Computed values

interstitial oxygen near the 4H-SiC(11-20)/SiO₂ interface, 0.6 Å into the amorphous SiO2 from interface 1, bonded to 2 Si at charge +2, bonded to 2 Si at charge -2 | TASK (remark: one site in one model; its rebonding leaves an atom further out short of a bond; the defect moves or rebonds away from this site; its depth differs with its charge; the same calculation in HSE06 missed its lab check) | effective correlation energy U_eff at charge state 0: 1.81 eV
interstitial O near the interface of SiO2 on GaN(1-100), 5.4 Å into the GaN from interface 1, bonded to 4 Ga at charge +2, bonded to 1 Ga + 1 N at charge 0 | r2SCAN (remark: one site in one model; includes a wider rearrangement of the stack; the defect moves or rebonds away from this site; the same calculation in HSE06 missed its lab check) | effective correlation energy U_eff at charge state +1: 0.19 eV
oxygen interstitial near the heterointerface of an amorphous Al₂O₃ film on amorphous SiO₂, 3.4 Å into the amorphous Al2O3 from interface 1, bonded to 1 O + 1 Si at charge +1, bonded to 2 Si at charge -2 | HSE06 (remark: one site in one model; the defect moves or rebonds away from this site; its depth differs with its charge; this method missed its lab check) | effective correlation energy U_eff at charge state 0: 2.03 eV
a Si vacancy near the interface of nitrided SiO2 on Si(110), 2.7 Å into the Si from interface 1, at a site bonded to 4 Si | r2SCAN (remark: one site in one model; a nearby site is lower; a lower state of another sort isn't counted; the defect moves or rebonds away from this site; includes a wider rearrangement of the stack; its rebonding leaves an atom further out short of a bond; the same calculation in HSE06 missed its lab check) | effective correlation energy U_eff at charge state -1: 0.05 eV
arsenic vacancy near the interface of (110)-oriented GaAs with HfO₂, 7.1 Å into the GaAs from interface 1, the upper (110) face of GaAs against HfO2, at a site bonded to 4 Ga | HSE06 (remark: one site in one model; this method missed its lab check) | effective correlation energy U_eff at charge state +2: -0.40 eV | effective correlation energy U_eff at charge state +1: 1.07 eV | effective correlation energy U_eff at charge state 0: -0.20 eV